DFT results

Calculations on a single Pt adatom on Pt(111) under 1.5% of biaxial tension with r2SCAN+rVV10 (remark: not checked against measurements; the slab's magnetism may be an artefact) yield a hopping barrier along the easiest diffusion direction of 0.422 eV. Calculations on a lone Ag ad-atom on Cu(110) with RPBE (remark: the same calculation in r2SCAN+rVV10 missed its lab check on barriers) yield a hopping barrier along the easiest diffusion direction of 0.234 eV, an E<sub>d</sub> (hopping, second easiest direction) of 0.754 eV and an E<sub>a</sub> for exchange with a surface atom of 0.395 eV. Calculations on a single Ni atom adsorbed on clean TaC(100) with r2SCAN+rVV10 (remark: this method missed its lab check on barriers) yield a hopping barrier along the easiest diffusion direction of 0.247 eV. Calculations on a single Y adatom on θ-TaN(0001), with a full layer of NH in the places of the next N with RPBE (remark: the same calculation in r2SCAN+rVV10 missed its lab check on barriers; it has partly or wholly broken a bond of the surface; an idealized termination) yield a hopping barrier along the easiest diffusion direction of 1.654 eV. With RPBE, we obtain for a lone Hf ad-atom on Rh(111) (remark: the same calculation in r2SCAN+rVV10 missed its lab check on barriers) a hopping barrier along the easiest diffusion direction of 0.296 eV. With r2SCAN+rVV10, we obtain for a single H adatom on Ir(110) (remark: this method missed its lab check on barriers; the program warned about an electronic state; the slab's magnetism may be an artefact) a hopping barrier along the easiest diffusion direction of 0.127 eV and an E<sub>d</sub> (hopping, second easiest direction) of 0.424 eV. Calculations on one Ti atom adsorbed on the Mo(110) slab with an applied equibiaxial tensile strain of 1.5% with PBEsol (remark: not checked against measurements) yield a hopping barrier along the easiest diffusion direction of 0.313 eV. Calculations on a single Co adatom on Al(111) with Ta in a quarter of its top layer with r2SCAN+rVV10 (remark: not checked against measurements; the adatom is metastable, as it's lower once it enters or rearranges the surface; functionals disagree on its spin; the added element's arrangement is assumed) yield a hopping barrier along the easiest diffusion direction of 0.273 eV.